First-principles data

We ran DFT (PBEsol) on cubic double perovskite Ba2YNbO6 (+3.6% [110]/[001] shear strain) and found that its wavenumber of the lowest-lying optical phonon at the Brillouin zone centre (negative if imaginary) is -106.8 cm-1.
We ran MACE-MPA-0+D3(BJ) (machine-learned potential) on chalcopyrite CuGaSe2 [I-42d] and found that its wavenumber of the lowest-lying optical phonon at the Brillouin zone centre (negative if imaginary) is 61.00 cm-1.
When NbMo2 [I4/mmm] is calculated with optB88-vdW, the wavenumber of the lowest-lying optical phonon at the Brillouin zone centre (negative if imaginary) is 183.4 cm-1.
When HfSiC2 [R3m] is calculated with DFT-LDA, the wavenumber of the lowest-lying optical phonon at the Brillouin zone centre (negative if imaginary) is 125.3 cm-1.